Simulation summary

Formula	Symmetry	Method	Remark	Result
ordered AuGaSe<sub>0.5</sub>S<sub>1.5</sub>	C2	DFT-r2SCAN	has imaginary modes	most imaginary phonon frequency -12 cm-1; highest phonon frequency 387 cm-1; highest longitudinal phonon frequency at gamma 384 cm-1
Nb3 Te2	I4/mmm	DFT-r2SCAN	-	resistivity rise at 300 K 0.36 % per K; resistivity at 77 K 5.9 μΩ cm; resistivity of 8nm wire along best of three axes at 300 K 35 μΩ cm; current weighted mean free path at 300 K 5.5 nm; Drude lifetime at 300 K 8.1 fs; electronic thermal conductivity by Wiedemann Franz at 300 K 20 W/(m K)